DFT results

Mo native oxide (a-MoO$_3$ model, OH density 4.1 nm⁻²) versus a-SiO$_2$ (OH density 4.1 nm⁻²), initial uptake of tricarbonyl(trimethylenemethane)ruthenium after the inhibitor trimethoxy(propyl)silane (100 Pa; a full layer wherever it stays), precursor at 10 Pa / transition-state theory on r2SCAN+rVV10 (no better than guessing on published processes) (remark: this method missed its lab check on sticking probabilities; first steps on ideal surfaces, not a film's selectivity; one patch of a glass that a learned potential made; the reference surface relaxed to a lower form; the slab has a lower form; this approach missed its lab check on selectivity; uptake on oxidised Mo is rough) / log10 of the uptake rate on oxidised Mo over that on SiO2 (150 °C) 2.5